Crystal; Space group; Case; Method; Remark; Result
interstitial O at the (11-21)[1-100] symmetric tilt grain boundary in hcp Ti; -; uniaxial tensile strain along the GB normal at 0 K with fixed transverse dimensions, one oxygen atom per 0.25 nm² of GB, bicrystal of 36 sites, 5.1 Å wide at its narrowest, 13 Å between GBs, strain measured from the undoped bicrystal's length; DFT-r2SCAN; "a lower structure of the boundary may exist; the cell's two boundaries interact; the boundary hardly binds this guest, so it's unlikely to reach this coverage"; "most-elongated Ti-Ti bond distance at a strain of 0% 2.88 Å; largest inscribed sphere radius at 0% strain, with atoms treated as points 2.0 Å"
Hf2Si2O5N2 glass; -; reaction Si-O + NH3 → Si-NH2 + H-O of one molecule with one Si-O bond, one 1.59 Å bond selected for a low-lying TS, attacked Si [3 O, 1 N], leaving O [1 Si, 1 Hf], angle 132° to the bond; PBE0-D3(BJ) on r²SCAN+rVV10 geometries; "a learned potential made the glass; the highest of 3 saddles"; calculated E_LUMO − E_HOMO at Γ for the TS cell 5.05 eV
TiSi2; Cmcm; interstitial C next to a vacancy of Si, vacancy on the 4c Si site whose nearest neighbor is Si at 2.51 Å, in a hole beside the vacant site; DFT-r2SCAN; -; "point-defect relaxation volume from a 216-site supercell calculation 4.0 Å3; shortest defect–Si distance 1.82 Å; offset of the C atom from the centre of the vacant lattice site 2.10 Å; net atomic charge of the C defect atom from Bader analysis -2.41 e"
a-Ga-Sn-O (Ga:Sn = 1:1) containing an H_i defect; -; -; DD-PBE0; "a learned potential made the glass; leaves out levels buried in the valence band"; σ_sites of the occupied KS H level, charge -1 0.24 eV
pristine Pd(111); -; "surface Pd atom (bonded to H and 9 Pd, and to Si of the adsorbate; 0.1 Å above the adsorbate-free surface's top heavy atom; one of 6 alike) beside reacted trisilylamine (split into H6NSi3 (on Pd) and 3 × H (on Pd)), adsorbate coverage of 0.95 per nm²"; PBEsol ΔSCF on r²SCAN+rVV10 geometries; "its lab check passed, but had no case like this; other products may be lower"; "EB(Pd 3d5/2) (EF = 0, calibrated to one experimental line) 335.85 eV; binding energy offset of the palladium 3d5/2 photoemission peak from the substrate's own peak 0.77 eV"
As2Se3 glass; -; one triplet O2 molecule, at the limiting aperture of a single model cell, centered 2.51 Å from the closest atom of the undeformed glass, with a nearest contact of 2.64 Å from diffusant O to network As; r²SCAN on r²SCAN+rVV10 geometries; "not checked against measurements; a learned potential made the glass; the search can miss sites where the gas takes an electron or reacts; what the saddle joins is unconfirmed; the barrier is only a lower bound for its path"; "ETS − E_gas for permeation (TS: highest point of the easiest path through the glass, gas: free-gas reference state) 1.11 eV; overall diffusion barrier along the optimal minimum-energy path (MEP) through the glass, referenced to the lowest-energy site 0.99 eV"
loss of the hfac ligand from gas-phase Pt(OH)(hfac) to give Pt(OH); -; hfac: hexafluoroacetylacetonato; ωB97M-V//ωB97X-D3(BJ); not checked against measurements; bond dissociation energy at 0 K 3.53 eV
wurtzite AlN; P63mc; Be on Al's site next to Zn on Al's site, charge -1, spin 1/2, about Cs symmetry, nucleus: N with 3 Al at 1.85 to 1.86 Å and 1 Zn at 1.96 Å, 3.32 Å from the atom with the most spin; DFT-HSE06; -; "a_iso(¹⁴N) 1.30 MHz; nitrogen-14 anisotropic hyperfine parameter (A∥ − a)/2 1.95 MHz; ¹⁴N quadrupole coupling constant e²qQ/h 0.83 MHz; asymmetry of the EFG tensor 0.38; N↑ − N↓ in the atom's Voronoi cell 0.035 electrons; PAW-sphere s spin population of the atom 0.001 electrons"
Si0.5Ge0.5(100)-(2×1), with one Cl on each dimer atom; -; "O atom (in OH; bonded to H, and to 2 Si of the surface) of reacted H2O2 (split into 2 × OH (on Si)), coverage 0.82 per nm²"; r²SCAN ΔSCF on r²SCAN+rVV10 geometries; "not checked against measurements; one random arrangement of the alloy; other products may be lower"; "BE(O 1s) − BE(O 1s of O bonded to H and O in gaseous H2O2) -2.39 eV; initial-state O 1s core-level shift vs. O bonded to H and O in gas-phase H2O2 0.99 eV; final-state (core-hole screening) contribution to ΔEB(O 1s), ref. O bonded to H and O in gaseous H2O2 -3.38 eV"
α-cristobalite SiO2(101) with 4.9 single silanols per nm²; -; "Br atom (bonded to Ta; Br-Ta 2.48 Å; one of 4 alike) of intact adsorbed TaBr5, coverage 0.61 per nm²"; r²SCAN+rVV10; -; vertical offset Δz from the highest non-H atom of the pre-adsorption surface 1.5 Å
zinc-blende gallium monophosphide; F-43m; indium incorporated on the gallium sublattice, charge 0, atom: P with 3 Ga at 2.35 Å and 1 In at 2.50 Å, 2.5 Å from the defect; PBEsol ΔSCF on r²SCAN geometries; "such values missed their lab check, which had only other elements; one k-point can split like atoms by about 0.3 eV"; P 2p core-level shift relative to the perfect crystal -0.09 eV
NH2NH on Rh(211) with 1.7 hfac nm⁻² preadsorbed; -; 1.78 nm² cell, hfac: hexafluoroacetylacetonate; RPBE//rev-vdW-DF2; "the same calculation in rev-vdW-DF2 missed its lab check on clean surfaces; the layer rearranges into a higher form than its reference, and a lower one may exist; the layer has a lower arrangement that the search missed; the search may have missed a lower arrangement of the layer"; formation energy referenced to gas-phase NH3 and H2 1.62 eV
As vacancy near the pseudomorphic In0.5Ga0.5As/InP(001) interface; -; in the In0.5Ga0.5As, 0.8 Å away from interface 1, site bonded to 1 gallium and 3 indium atoms; DFT-HSE06; "one site in one model; this method missed its lab check"; A_iso(115In) of the atom with the highest spin population, q = -2 3364.7 MHz
interstitial H in amorphous In-Sn-Zn oxide (In:Sn:Zn = 1:1:1); -; 150-atom sample no. 6; DFT-r2SCAN; "a learned potential made the glass; not checked against measurements"; "mean O-site energy relative to the most stable form identified, over all O sites, +1 charge state 0.87 eV; energy standard deviation across all O sites, charge +1 0.40 eV"
quartz-type germanium(IV) oxide; -; titanium incorporated on the germanium sublattice, q = +1, S = 1/2, approximately C1 symmetry; r²SCAN on HSE06 geometries; a lower, rearranged state exists; "N↑ − N↓ summed over all Ge atoms -0.02 electrons; N↑ − N↓ summed over all O atoms 1.06 electrons; N↑ − N↓ summed over all Ti atoms -0.04 electrons"
amorphous Ga-Zn mixed oxide with a molar Ga-to-Zn ratio of 5:1; -; "Ga atom (with a share of the trapped electrons; neighbours O at 1.97, 1.97, 2.04 and 2.08 Å; nearest metal Ga at 2.44 Å; 2.24 Å from the defect) at interstitial H (charge -1; as a hydroxyl; nearest metals Ga at 2.2 Å, Zn at 2.5 Å, Ga at 2.5 Å, Ga at 2.7 Å and Ga at 3.1 Å)"; HSE06 on r²SCAN geometries; "such values missed their lab check; a learned potential made the glass; metals trap two of the electrons; includes a lasting rearrangement of the glass"; "⁷¹Ga quadrupolar coupling constant C_Q -24.5 MHz; asymmetry ηQ of the quadrupole coupling tensor 0.71"
cubic zinc monosulfide; -; sulfur-on-zinc antisite defect, minimum-energy configuration at every charge state; DD-r²SCAN; not checked against measurements; "trap level Et − Ev (0/-) 2.10 eV; pressure coefficient of the (0/-1) transition level relative to the valence band maximum 8 meV/GPa; pressure dependence of the (0/-1) level depth below EC, d(EC − ET)/dP 54 meV/GPa"
decomposition of AlCl2* to AlCl* + Cl* over Al/Co-terminated CoAl(110) in the presence of preadsorbed atomic phosphorus (5.5 atoms/nm²); -; 0.91 nm² of surface per periodic cell; RPBE//rev-vdW-DF2; "this method puts whole depositions too far uphill; the program warned about an electronic state; may include the slab's own magnetism"; ΔE of reaction with adsorbates at infinite separation 0.84 eV
reaction Al(CH3CH(CH2)CH3)2(Cp)* → Al(CH3CH(CH2)CH3)(Cp)* + CH3CH(CH2)CH3* on Al-terminated D023-ZrAl3(110); -; -; RPBE//rev-vdW-DF2; "the reactant is unbound in this method, so this means little; the top lies below the separated reactants or products"; Ea from the adsorbed reactant -0.04 eV
a shorted capacitor of polar (Pca21) Hf0.5Zr0.5O2 (001) between N-ended TiN(111) electrodes; -; 8 cation planes thick, ordered alloy, rock-salt TiN strained to fit the film, abrupt single-domain model, polarization counted from cubic fluorite, with 1 O added for each outermost cation at its top interface, polarized toward the top interface, planes counted from the interface that the polarization points away from; r²SCAN+rVV10; "not checked against measurements; an electrode reconstructed"; out-of-plane component of the cation–anion relative polar displacement for cation layer 8 0.17 Å
earliest transition state on the aqueous H2SO5 oxidation path of the Si-Ge bond of the SiGe cluster Si(OH)3-GeH3; -; "3 further explicit waters, etchant at 1 mol/L, its parts already together, multistep oxidation; at this point: Si-O forms and 2 H transfers"; B3LYP-D4/C-PCM; -; "Si-Ge bond distance (bond to the leaving group) 2.381 Å; absolute value of the imaginary frequency 75 cm⁻¹; silicon–oxygen separation along the forming bond 2.305 Å; entering group–reaction centre–leaving group angle 86 deg"
an N vacancy near the interface of SiO2 on GaN(1-100); -; 1.7 Å into the GaN from interface 1, at a site bonded to 4 Ga; DFT-HSE06; "one site in one model; one charge is only metastable; the defect moves or rebonds away from this site; this method missed its lab check"; "Et − Ev (+1/0), GaN 3.95 eV; conduction band minimum of GaN minus the (+1/0) charge transition level -0.74 eV; (+1/0) charge transition level above the VBM of amorphous SiO2 4.85 eV; thermodynamic transition level (+1/0), energy below the conduction band minimum of amorphous SiO2 2.63 eV"
pristine Pt(111); -; Br atom (bonded to 3 Pt of the surface) of reacted HBr (split into Br (on Pt) and H (on Pt)), adsorbate coverage of 0.94 per nm²; RPBE ΔSCF on r²SCAN+rVV10 geometries; other products may be lower; EB(Br 3d5/2) (EF = 0, calibrated to one experimental line) 69.07 eV
4H-SiC (space group P6₃mc) in which Tl replaces 2.78% of the C atoms (1.3×10²¹ cm⁻³); -; neutral dopant in a periodic supercell, hexagonal site with 4 Si neighbors, undoped r2SCAN lattice parameters, 3m site symmetry, without SOC; LAK on r²SCAN geometries; "not checked against measurements; another form is close in energy, and other methods may prefer it"; "ΔE on doping, lowest split VBM level (majority spin) -0.185 eV; share of the majority-spin VBM spectral weight carried by the lowest split level 81 %; shift of the second-lowest majority-spin VBM-derived level upon doping 2.023 eV; spectral weight of the second-lowest VBM-derived level (majority spin) 10 %"
β-Si3N4(0001) with 6.0 NH2 and 6.0 NH per nm²; -; "reaction N-H* + N-Ta(NMe2)4* → (N)2Ta(NMe2)3* + HNMe2 (later ligand exchange; following N-H* + Ta(NMe2)5 → N-Ta(NMe2)4* + HNMe2; the grafted Ta is bonded to one NH of the surface), 1.50 nm² cell"; r²SCAN+rVV10; -; "TS bond length of the new H-N bond 1.33 Å; TS bond length of the new Ta-N bond 2.53 Å; saddle-point distance R(N···H) of the bond broken in the reaction 1.27 Å; saddle-point distance R(Ta···N) of the bond broken in the reaction 2.36 Å; saddle-point imaginary-mode frequency (lower bound) 1034 cm⁻¹"
amorphous In-Ga-Zn-O (In:Ga:Zn = 2:1:3); -; "O atom (bonded to 1 In and 3 Zn; 2.16 Å from the defect) at an O vacancy (charge +2; the missing O was bonded to 3 In and 1 Zn; nearest metals In at 2.2 Å, Zn at 2.4 Å, In at 2.4 Å, In at 2.5 Å and Zn at 2.8 Å)"; HSE06 on r²SCAN geometries; "such values missed their lab check; a learned potential made the glass"; ¹⁷O quadrupole coupling C_Q (eQV_zz/h) 2.26 MHz
WSSe bilayer sliding from AbA BcB to AbA CaC stacking, lower layer Se-W-S and upper layer S-W-Se from the bottom; -; +4% in-plane biaxial strain, sites labeled bottom to top, uppercase for anions and lowercase for cations; r²SCAN+rVV10; not checked against measurements; "FK-model line energy of a shear stacking boundary 0.893 eV/nm; Frenkel-Kontorova tensile soliton energy 1.427 eV/nm; tensile DW width (FK model) 6.02 nm"
hafnium zirconate; Pc; cobalt incorporated on the hafnium sublattice, polar orthorhombic phase, Hf and Zr in alternate (001) planes, charge -3, spin 1, about C1 symmetry, nucleus: Hf with 8 O at 2.03 to 2.88 Å, 4.7 Å from the atom with the most spin; PBEsol on HSE06 geometries; "hardly checked against measurements for such a metal; the isotropic part lacks core polarization"; "¹⁷⁷Hf isotropic hyperfine parameter a_iso -0.91 MHz; dipolar ¹⁷⁷Hf hyperfine coupling constant T (A∥ = a_iso + 2T) 0.05 MHz"
bare (0001) surface of α-Al2O3; -; reaction Al* + 3 HCl(g) + N2H4(g) → Al vacancy holding 3 H + AlCl3(N2H4)(g) at a top Al atom (originally bonded to 3 O), simulation cell with a 1.37 nm² cross-section parallel to the surface; r²SCAN+rVV10; not checked against measurements; overall reaction energy, normalized per atom removed -3.20 eV
hydroxylated hexagonal La2O3(0001) (10.0 OH/nm²); -; "Zn atom (in C2H5Zn; bonded to C, and to 3 O of the surface) of the adsorbed product of the step O-H* + ZnEt2 → O-ZnEt* + C2H6, adsorbate coverage of 0.83 per nm²"; HSE06 ΔSCF on r²SCAN+rVV10 geometries; "its lab check passed, but had no case like this; one of several forms of this termination; the surface is metastable, as it has a lower form; its calibration, in a metal, may not carry over; the product may have lower forms; a little less sure, as it converged slowly"; Zn 2p3/2 BE (vs. E_vac of the adsorbate-free surface, one-point calibration to experiment) 1024.98 eV
lattice diffusion of Ag in Ir; -; -; RPBE; the same calculation in r2SCAN missed its lab check; "relative stability of substitutional Ag (energy above the lowest-energy Ag state there) 0.00 eV; energy of the Ag_Ir–v_Ir pair above the most favourable Ag configuration there 1.36 eV"
GaN (10-10) surface, bare before adsorption, with 12.2 × 10¹⁴ H atoms/cm² adsorbed; -; reaction 1/2 H2(g) → H(surface), simulation cell with a 0.99 nm² cross-section parallel to the surface; (RPA+rSE)@PBEsol//r²SCAN+rVV10; not checked against measurements; avg. reaction energy, zero to current coverage -0.83 eV